Calculated properties

| Crystal | Symmetry | System | Functional | Remark | Result |
|---|---|---|---|---|---|
| HfWO5 | No. 6 | point defect V_O^{×} (site 5 of 10), 28-atom cell, from the pure elements | DFT (r2SCAN) | - | formation energy E_f 4.16 eV |
| Pb4CdTe2S3 | No. 71 | - | MACE-MPA-0 (machine-learned potential) | - | formation energy per atom -0.44 eV per atom |
| HfZr2S3Se3 | No. 146 | 2D slab, 2 layers | HISS+SOC | doubtful | conduction band minimum below the vacuum level 5.06 eV |
| LiNbO3-type ZnTiO3 | No. 161 | point defect W_Ti, 1 in 8 | r²SCAN-L | doubtful: it includes the strain energy of another functional's geometry | substitution energy E_sub 4.54 eV |
| Zn2GaNO2(100) surface | No. 36 | 9.6 Å film | hybrid DFT (HSE06) | - | conduction band minimum below the vacuum level 3.39 eV |
| TaVCu | Cmmm | - | DFT-PBEsol | - | V/N 14.0 Å³/atom |
| Ga8P2As4BiSb | No. 121 | - | DFT-PBEsol | - | mixing energy relative to Ga4PAs2Sb and Ga4PAs2Bi in the P-4m2 structure 0.897 meV/atom |
| LiNi2Si(110) surface | No. 225 | 7.7 Å film | r²SCAN+rVV10 | - | N(E) within ~0.2 eV of EF 0.414 states/eV per atom |
| TiCoNi2Al2 | - | (010) surface slab, about 12 Å thick (on the ordered crystal's own axes), with Cu for the outermost Al | hybrid DFT (HSE06) | - | N(E) within ~0.2 eV of EF 0.412 states/eV per atom |
| CrB-type YSi | Cmcm | (001) surface, 5.7 Å film | DFT (LDA) | - | work function Φ 3.41 eV |
| ZrS2Br2 | - | point defect Cl_Br in a sheet, 25% Cl | DFT (LDA) | doubtful: the result may have an error that comes from the set-up or the analysis | ionization potential 6.36 eV |
| ordered InAs0.4Sb0.6 | No. 8 | - | PET-MAD-S 1.6+D3(BJ) (machine-learned potential) | - | polycrystalline shear modulus in the Voigt-Reuss-Hill approximation 21.81 GPa; isotropic Young's modulus in the Voigt–Reuss–Hill (VRH) scheme 57.00 GPa; Voigt-Reuss-Hill Poisson ratio ν_VRH 0.307; Vickers hardness predicted by an empirical model 3.294 GPa; polycrystalline longitudinal sound velocity 3.700 km s⁻¹; polycrystalline shear wave velocity 1.954 km s⁻¹ |
| PdPtGe(100) surface | No. 119 | 4.0 Å film | hybrid DFT (HSE06) | doubtful: it includes the strain energy of another functional's geometry | surface energy σ 1.25 J/m2 |
| GeSi12C3 | No. 8 | point defect Al_C (site 1 of 3), 1 in 6 | DFT-PBEsol | - | N(E) within ~0.4 eV of EF 0.150 states/eV per atom |
| In2MnTi2S6 | No. 12 | - | hybrid DFT (HSE06) | - | largest atomic spin magnetic moment 4.419 μB |
| CrCdO6I | No. 149 | point defect V_O^{×}, 27-atom cell, from the pure elements | r²SCAN+rVV10 | not the ground state | formation energy E_f 2.61 eV |